DFT results

1. Cs8In2O7 (P21/c): r2SCAN+rVV10 bandgap pressure coefficient α_P 122 meV/GPa, calculated bandgap volume deformation potential α_V -4.20 eV, calculated logarithmic volume derivative of the minimum direct bandgap -4.50 eV, bulk modulus 34.4 GPa
2. BiSnF7 (P21/c): r²SCAN bandgap pressure coefficient α_P 2.7 meV/GPa, calculated bandgap volume deformation potential α_V -0.11 eV, calculated logarithmic volume derivative of the minimum direct bandgap -0.11 eV, bulk modulus 40.4 GPa
3. ordered Hg0.5Zn0.5Te (Cm, #8): r2SCAN+rVV10 bandgap pressure coefficient α_P 72.2 meV/GPa, calculated bandgap volume deformation potential α_V -3.43 eV, calculated logarithmic volume derivative of the minimum direct bandgap -3.43 eV, bulk modulus 47.5 GPa
4. LiGaI3 (P21/m): r2SCAN+rVV10 bandgap pressure coefficient α_P -29.5 meV/GPa, calculated bandgap volume deformation potential α_V 0.45 eV, calculated logarithmic volume derivative of the minimum direct bandgap 0.80 eV, bulk modulus 15.3 GPa
5. BaNd2CoS5 (I4/mcm): r²SCAN (remark: 4f levels left out; 4f moments left out) bandgap pressure coefficient α_P -35.3 meV/GPa, calculated bandgap volume deformation potential α_V 2.37 eV, calculated logarithmic volume derivative of the minimum direct bandgap 1.86 eV, volume dependence of the magnetic moment, ∂ln m/∂ln V 0.15, bulk modulus 67.1 GPa
6. CaTeO3 (P21, #4): r²SCAN bandgap pressure coefficient α_P -269 meV/GPa, calculated bandgap volume deformation potential α_V 6.75 eV, calculated logarithmic volume derivative of the minimum direct bandgap 6.71 eV, bulk modulus 25.1 GPa
7. ordered Ga0.5Al0.5P (R3m, #160): r²SCAN bandgap pressure coefficient α_P -16.9 meV/GPa, calculated bandgap volume deformation potential α_V 1.50 eV, calculated logarithmic volume derivative of the minimum direct bandgap -5.24 eV, bulk modulus 89.1 GPa
8. YP3O9 (C2221, #20): r²SCAN bandgap pressure coefficient α_P 40.1 meV/GPa, calculated bandgap volume deformation potential α_V -3.26 eV, calculated logarithmic volume derivative of the minimum direct bandgap -3.25 eV, bulk modulus 81.3 GPa
9. C6H12N4OS (P-1): r2SCAN+rVV10 bandgap pressure coefficient α_P -82.0 meV/GPa, calculated bandgap volume deformation potential α_V 1.16 eV, calculated logarithmic volume derivative of the minimum direct bandgap 0.98 eV, bulk modulus 14.2 GPa
10. Sn2ZrCu2S5 (C2/m, #12): r²SCAN bandgap pressure coefficient α_P -19.4 meV/GPa, calculated bandgap volume deformation potential α_V 0.76 eV, calculated logarithmic volume derivative of the minimum direct bandgap 3.86 eV, bulk modulus 39.1 GPa
11. Ga3CsS5 (P21/c, #14): r2SCAN+rVV10 bandgap pressure coefficient α_P 78.1 meV/GPa, calculated bandgap volume deformation potential α_V -1.80 eV, calculated logarithmic volume derivative of the minimum direct bandgap -1.85 eV, bulk modulus 23.0 GPa
12. SrAg2ZnF8 (P-1): r²SCAN bandgap pressure coefficient α_P 22.1 meV/GPa, calculated bandgap volume deformation potential α_V -0.97 eV, calculated logarithmic volume derivative of the minimum direct bandgap -0.97 eV, volume dependence of the magnetic moment, ∂ln m/∂ln V -0.02, bulk modulus 43.9 GPa
13. Ag2O5S (C2/m, #12): r²SCAN bandgap pressure coefficient α_P 10.1 meV/GPa, calculated bandgap volume deformation potential α_V -0.37 eV, calculated logarithmic volume derivative of the minimum direct bandgap -0.43 eV, bulk modulus 36.4 GPa
14. Ag2GaCrO4 (P-3m1): r2SCAN+U bandgap pressure coefficient α_P 15.0 meV/GPa, calculated bandgap volume deformation potential α_V -2.35 eV, calculated logarithmic volume derivative of the minimum direct bandgap -2.69 eV, volume dependence of the magnetic moment, ∂ln m/∂ln V 0.24, bulk modulus 156 GPa
15. Lu2CuO4 (I4/mmm): r²SCAN bandgap pressure coefficient α_P 0.9 meV/GPa, calculated bandgap volume deformation potential α_V -0.15 eV, calculated logarithmic volume derivative of the minimum direct bandgap -0.01 eV, volume dependence of the magnetic moment, ∂ln m/∂ln V 0.21, bulk modulus 167 GPa
16. CaAl4Si2O10(OH)2 (Cc): r²SCAN bandgap pressure coefficient α_P 56.8 meV/GPa, calculated bandgap volume deformation potential α_V -6.25 eV, calculated logarithmic volume derivative of the minimum direct bandgap -6.20 eV, bulk modulus 110 GPa
17. NiPtO3 (R-3): r2SCAN+U bandgap pressure coefficient α_P 10.1 meV/GPa, calculated bandgap volume deformation potential α_V -2.02 eV, calculated logarithmic volume derivative of the minimum direct bandgap -1.86 eV, volume dependence of the magnetic moment, ∂ln m/∂ln V 0.03, bulk modulus 201 GPa
18. C2H2AgClN2S2 (P212121, #19): r2SCAN+rVV10 bandgap pressure coefficient α_P -81.4 meV/GPa, calculated bandgap volume deformation potential α_V 1.56 eV, calculated logarithmic volume derivative of the minimum direct bandgap 0.17 eV, bulk modulus 19.2 GPa
19. AlNiS2 (I212121, #24): r²SCAN bandgap pressure coefficient α_P -16.8 meV/GPa, calculated bandgap volume deformation potential α_V 1.53 eV, calculated logarithmic volume derivative of the minimum direct bandgap 0.00 eV, volume dependence of the magnetic moment, ∂ln m/∂ln V 0.27, bulk modulus 90.9 GPa
20. InCo4CuSe8 (F-43m, #216): r²SCAN bandgap pressure coefficient α_P -3.3 meV/GPa, calculated bandgap volume deformation potential α_V 0.31 eV, calculated logarithmic volume derivative of the minimum direct bandgap -0.75 eV, bulk modulus 92.8 GPa
21. monoclinic CsSnCl3 (P21/c): r2SCAN+rVV10 bandgap pressure coefficient α_P -231 meV/GPa, calculated bandgap volume deformation potential α_V 2.86 eV, calculated logarithmic volume derivative of the minimum direct bandgap 2.76 eV, bulk modulus 12.4 GPa
22. Sr4As3 (Pbam, #55): r2SCAN+rVV10 bandgap pressure coefficient α_P -45.3 meV/GPa, calculated bandgap volume deformation potential α_V 1.73 eV, calculated logarithmic volume derivative of the minimum direct bandgap 1.26 eV, bulk modulus 38.2 GPa
23. ZrMg6S8 (Fm-3m, #225): r²SCAN bandgap pressure coefficient α_P -21.1 meV/GPa, calculated bandgap volume deformation potential α_V 1.43 eV, calculated logarithmic volume derivative of the minimum direct bandgap 2.10 eV, bulk modulus 68.0 GPa
24. CaNi2O4 (P-1): r2SCAN+U bandgap pressure coefficient α_P -8.3 meV/GPa, calculated bandgap volume deformation potential α_V 0.96 eV, calculated logarithmic volume derivative of the minimum direct bandgap 0.43 eV, volume dependence of the magnetic moment, ∂ln m/∂ln V 0.68, bulk modulus 115 GPa